Calculated properties

When the gas-phase reaction Ni(CH2CHCH2)2 → Ni + CH2CHCH2CH2CHCH2 is calculated with transition-state theory on ωB97M(2)//PBE0-D3(BJ) with Lindemann falloff (remark: the same calculation in ωB97M-V missed its lab check on main-group rates; the saddle lies below the separated products; far from the other functionals; a ground state's spin is unsure; the products need a change of spin), the log10 of the upper limit to the rate constant in s⁻¹ at 300 °C in 100 Pa of N₂ is -20.2.

We ran transition-state theory on rev-vdW-DF2//r2SCAN+rVV10 on (cyclopentadienyl)tris(dimethylamido)hafnium adsorbed on a full inhibitor layer of HCOOH (bound by HCOOH → CHO2* + ½ H2; 6.7 per nm²) on Cu (111), bare (cell footprint 1.48 nm²) (remark: not checked against measurements; with estimated vibrations) and found that its Ea(molecular desorption, 250 °C) in the Arrhenius rate law is 0.73 eV, its log10 of the first-order rate constant for molecular desorption in s⁻¹ at 150 °C is 10.4 and its log10 of the first-order rate constant for molecular desorption in s⁻¹ at 250 °C is 12.1.

When the gas-phase bond fission of TeO₂Br₂ yielding TeO₂Br + Br is calculated with PBE0-D3(BJ)//ωB97X-D3(BJ) (remark: not checked against measurements), the bond dissociation energy D_0 is 1.69 eV.

We ran LAK on r2SCAN geometries on an O atom (bonded to 1 In and 2 Zn; 3.59 Å from the defect) at an O vacancy holding two H (charge 0; as two H on metals; the missing O was bonded to 3 Ga; nearest metals Ga at 1.6 Å, Ga at 2.1 Å, Ga at 2.8 Å, Ga at 2.9 Å and Zn at 3.3 Å) in amorphous phase of InGaZnO₄ (3 K/ps quench) (remark: such values missed their lab check; a learned potential made the glass; includes a lasting rearrangement of the glass) and found that its electric quadrupole coupling constant C_Q of the O-17 nucleus is 3.69 MHz.

We ran rev-vdW-DF2 on the reaction MoH2Cp2* + H* → MoHCp2* + H2* on Mo(321) (remark: this method puts whole depositions too far uphill) and found that its reaction energy E_rxn, non-interacting separate adsorbates is -0.02 eV.

When single Cr atom on free-standing ML h-BN with an N-rich 5-7 tilt grain boundary (N-N bonds, misorientation 21.8°) is calculated with r2SCAN+rVV10 (remark: not checked against measurements; a trap on the path costs more to leave; from below, a trap on the path costs more to leave), the ΔE‡ for downward passage through the sheet, relative to the landing site on the upper face is 1.10 eV and the crossing barrier from the lower face to the upper face, with the landed adatom as initial state is 1.08 eV.

We ran r2SCAN-D4/SMD//B3LYP-D4 on HF-induced Ge–H bond breaking in the SiGe model cluster GeH(SiH₃)F–H in water (1 M etchant, 3 more waters treated explicitly, associative channel) (remark: this method missed its lab check; the change with temperature is unreliable; ωB97M-V's barriers for Ge and SiGe are far above those from measured etch rates) and found that its log10 of the Eyring rate constant per bond (s⁻¹) at 80 °C and 1 M etchant is -3.6.

We ran HSE on N_O in amorphous Ga-Zn oxide (Ga:Zn = 1:2) (fourfold O site in the pristine host, with Ga at 1.92 Å and Zn at 1.96, 1.99 and 2.09 Å) (remark: a learned potential made the glass; not checked against measurements, and a related check on crystals missed; a single hole may be bound too weakly; one site in one model) and found that its effective correlation energy U_eff is -0.42 eV.

We ran B2GP-PLYP-D3(BJ)//ωB97X-D3(BJ) on e + Co(CO)₂(NO)(PH₃) → NO + Co(CO)₂(PH₃)+ + 2e (dissociative ionization, gas phase) (remark: not checked against measurements) and found that its thermochemical reaction threshold ΔE(0 K) is 8.19 eV.

We ran ωB97M-V/SMD//B3LYP-D4 on the second transition state in the aqueous cleavage of the Si-Si bond of SiF3-SiH3 (a cluster model of silicon) by HF (3 further explicit waters, etchant at 1 mol/L, associative path; at this point: Si-O forms, Si-Si breaks and H transfer) and found that its WBI of the Si–Si bond to the leaving group is 0.17, its central Si atomic charge (IAO) is 2.13 e and its IAO charge on the leaving Si is -0.20 e.

We ran optB88-vdW//rev-vdW-DF2 on AlI adsorbed on the I-precovered (3.2 nm⁻²), Al/Ni-terminated NiAl(110) surface (0.94 nm² of surface per periodic cell) (remark: the same calculation in rev-vdW-DF2 missed its lab check on clean surfaces) and found that its ΔE_ads (negative for stable adsorption) is -2.57 eV and its change in E_ads with respect to the pristine surface (positive = less strongly bound) is -0.22 eV.

When amorphous gallium zinc oxide (Ga:Zn = 5:1 in atomic ratio) with interstitial hydrogen (Δμ = 0 relative to ½H₂, EF = CBM, sample 5 with 174 atoms) is calculated with HSE06 (relaxed in HSE06) (remark: a learned potential made the glass; the activation energy is too high, to judge by measurements), the E_f + Em (lowest formation energy, long-range migration barrier), q = +1 is 1.02 eV.

We ran r²SCAN on a Ga atom (bonded to 4 O; 3.38 Å from the defect) at interstitial H (charge -1; as a hydroxyl; nearest metals Ga at 2.4 Å, In at 2.7 Å, In at 2.8 Å, Zn at 3.0 Å and In at 3.0 Å) in a-InGaZnO (In:Ga:Zn = 1:1:2) (remark: such values missed their lab check; a learned potential made the glass; it may ionize in a larger cell; metals trap two of the electrons, and in HSE06 such forms are almost never as stable as charge +1; includes a lasting rearrangement of the glass) and found that its ⁷¹Ga C_Q is 11.6 MHz and its asymmetry parameter η of the electric field gradient tensor is 0.88.

When Zn(C₂H₅)₂(ads) → Zn(C₂H₅)(ads) + C₂H₅(ads) on Rh(111) is calculated with harmonic transition-state theory on RPBE//rev-vdW-DF2 (remark: it probably has a faster way to split; no saddle, as the path falls straight to the products; a reactant or product has no intact minimum), the log10 of the reverse reaction rate per site in s⁻¹ at unit coverages and 300 °C is 2.5.

We ran r²SCAN on H migration by the interstitial mechanism in α-quartz SiO2 (P3221) (path: the lowest for long-range travel along one line, charge -1) (remark: not checked against measurements) and found that its barrier height for migration is 0.30 eV.

When a B_Hf center in baddeleyite-type hafnia (total spin moment of 2 μB in the +1 charge state and 1 μB in the 0 charge state) is calculated with HISS (remark: it has rearranged away from the named sites; the same atoms are lower as another defect; the host also self-traps holes; such barriers missed their lab check, and real ones can be far lower), the classical activation energy for hole capture at charge 0, from the CC diagram is 0.03 eV and the nonradiative hole capture barrier in the Marcus approximation, charge state 0 before capture is 0.03 eV.

When CH₃C(O)OOH + Ge(OH)₃(SiH₃) → CH₃COOH + Ge(OH)₃(OSiH₃) (in water) (purely implicit solvation in pure water, undissociated molecules at 1 M) is calculated with ωB97M-V/C-PCM//B3LYP-D4 (remark: checked against only a few measurements), the ΔG of reaction (25 °C) is -449.2 kJ mol⁻¹.

When orthorhombic antipolar Hf₀.₅Zr₀.₅O₂ (space group No. 61, Pbca) containing gadolinium on 12.5% and niobium on 12.5% of its cation sites (zero external stress, random alloy modelled by one Hf₁₂Zr₁₂Gd₄Nb₄O₆₄ SQS) is calculated with r2SCAN+rVV10 (remark: not checked against measurements), the pseudocubic lattice parameter, shortest axis is 5.040 angstrom, the middle pseudocubic lattice parameter is 5.098 angstrom and the longest pseudocubic lattice constant is 5.258 angstrom.

When a W atom (in Cl3W; bonded to 3 Cl, and to 3 Ru of the surface) of reacted WCl5 (split into Cl3W (on Ru) and 2 × Cl (on Ru)) on bare (0001)-oriented ruthenium surface (coverage = 0.99/nm2) is calculated with r2SCAN ΔSCF on r2SCAN+rVV10 geometries (remark: its lab check passed, but had no case like this; its calibration, in a metal, may not carry over; other products may be lower; less sure for a transition metal in a compound), the W 4f7/2 core-level binding energy (CLBE, Fermi-level reference, aligned to one measured peak) is 32.06 eV.

When the Σ11 (441)/(-2-25)[1-10] asymmetric tilt grain boundary in CsCl-type IrAl is calculated with r2SCAN + Landauer transport (remark: this method missed its lab check on pure metals' clean boundaries; may not be converged), the RA is 11.9 fΩ m², the mean probability of electron backscattering into the (441) grain for incidence from that grain is 78.5 %, the mean probability of electron backscattering into the (2̄2̄5) grain for incidence from that grain is 78.9 % and the conductance per area from the Landauer formula is 0.06622 ×10¹⁵ S/m².

When orthorhombic Sc₂Pt (Pnma) (r2SCAN-relaxed structure, b < a < c) is calculated with HSE, the specific Sharvin conductance, (001) plane is 0.365 ×10¹⁵ S/m², the specific Sharvin conductance, (100) plane is 0.235 ×10¹⁵ S/m², the specific Sharvin conductance, (010) plane is 0.367 ×10¹⁵ S/m², the specific Sharvin conductance, (110) plane is 0.332 ×10¹⁵ S/m², the specific Sharvin conductance, (101) plane is 0.295 ×10¹⁵ S/m² and the specific Sharvin conductance, (011) plane is 0.360 ×10¹⁵ S/m².

We ran r2SCAN+rVV10 on a free-standing (210) film of 3 cation layers cut from brookite (Pbca) TiO2 (indexed on a 9.2 × 5.4 × 5.1 Å cell, bare) (remark: not checked against measurements) and found that its average bond length of 2-fold coordinated surface O is 1.82 angstrom, its mean net Bader charge of surface O coordinated to 2 metal atoms is -1.03 e, its average bond length of 3-fold coordinated surface O is 1.96 angstrom and its mean net Bader charge of surface O coordinated to 3 metal atoms is -1.21 e.

When single Bi atom on freestanding InSe monolayer with one Se vacancy in the top Se layer is calculated with RPBE on r2SCAN+rVV10 geometries (remark: not checked against measurements; the path crosses beside the opening; may not be converged; from below, a trap on the path costs more to leave), the ΔE‡ for downward passage through the sheet, relative to the landing site on the upper face is 2.89 eV and the crossing barrier from the lower face to the upper face, with the landed adatom as initial state is 1.08 eV.

We ran HSE on an added F atom (bonded to 1 Zn at 1.92 Å and 1 In at 2.16 Å with an angle of 143°; 1.4 Å into the amorphous InGaZnO4 from the interface) at an O vacancy with added 2 F (charge 0; 1.3 Å into the amorphous InGaZnO4 from the interface) in a stack of amorphous InGaZnO₄ with an amorphous SiO₂ overlayer (remark: one small model of the interface) and found that its ground-state intrinsic atomic orbital (IAO) charge on the fluorine atom is -0.64 e.

When the gas-phase dissociation TeOF2⁺ → TeF2 + O⁺ is calculated with ωB97M-V//ωB97X-D3(BJ) (remark: not checked against measurements), the D(0 K) is 7.00 eV.

When hydrolytic cleavage of the gallium–antimony bond of the GaSb model compound GaCl₂(H₂O)-SbH₂ by H₃O⁺ in aqueous acid (3 additional explicit water molecules, 1 M etchant, hydrolysis) is calculated with PBE0-D3(BJ)/SMD//B3LYP-D4 (remark: this method missed its lab check; the change with temperature is unreliable; the metal has fewer neighbors than in many solids, so may react far more easily than its film; the metal may hold too few waters; ωB97M-V's barriers on metals are below measured ones), the log10 of the Eyring rate constant per bond (s⁻¹) at 80 °C and 1 M etchant is -0.3 and the log10 of the Eyring rate constant per bond (s⁻¹) at 160 °C and 1 M etchant is 0.3.

We ran PBEsol on r2SCAN+rVV10 geometries on a polar o-phase (Pca21) ZrO₂ (111) film with 5 layers of metal ions and vacuum on both sides (bulk P along [001], H₂O surface density of 3 per 46 Å² on each of the two faces) (remark: not checked against measurements; includes the effect of the field from its faces' net charge) and found that its slab energy in excess of the bulk crystal and free H₂O at 0 K, divided by the total area of both surfaces is -0.004 J m-2 and its energy with respect to the bulk monoclinic (P21/c) phase and isolated H₂O at 0 K is 51.2 meV per cation.

We ran ωB97M-V//r2SCAN+rVV10 on the reaction Al* + 3 F* + 2 HCOOH(g) → Al vacancy + AlF(HCOO)2(g) + 2 HF(g) at a top Al atom (originally bonded to 2 O and 2 F) on amorphous Al2O3 with 7.2 F per nm² (1.11 nm² cell) (remark: r2SCAN+rVV10 missed its lab check on which materials etch; one patch of a glass that a learned potential made; the surface is metastable, as it has a lower form) and found that its energy change of the overall reaction per etched atom is 2.94 eV.

When an additional H atom in a-W₂N (in one simulation cell, at the energetically most favorable site, 1.94, 1.96 and 1.98 Å from neighboring W atoms) is calculated with r²SCAN (remark: a learned potential made the glass), the H Bader charge is -0.43 e, the approximate V̄_H per atom is 0.8 Å3 and the greatest distance moved by a host atom (one of the nitrogen atoms) is 0.09 angstrom.

When the Cᵢ–P_Si complex in 4H-silicon carbide (polytype: 4H, charge: -1, symmetry: C1 (almost Cs)) is calculated with HSE06 at r2SCAN's lattice, the C-C bond distance at the defect site is 1.449 angstrom and the defect bond length d_P-C (shortest) is 1.625 angstrom.

When the gas-phase dissociative electron attachment e⁻ + PHMe → PMe + H⁻ is calculated with B2GP-PLYP-D3(BJ)//ωB97X-D3(BJ) (remark: not checked against measurements), the thermochemical reaction threshold ΔE(0 K) is 2.61 eV.

We ran transition-state theory on HSE06-D3(BJ)//r2SCAN+rVV10 on the reaction GeH4(g) → GeH3* + H* (dissociative adsorption) at neighbouring atoms of two dimers in one row (bare Si and bare Si) on 2×1-reconstructed clean Si(001) (cell cross-section 2.36 nm² parallel to the surface) (remark: r2SCAN+rVV10 missed its lab check on barriers) and found that its log10(k/s⁻¹) from the adsorbed state at 800 °C is 10.8 and its log10(k/s⁻¹) from the adsorbed state at 1000 °C is 11.0.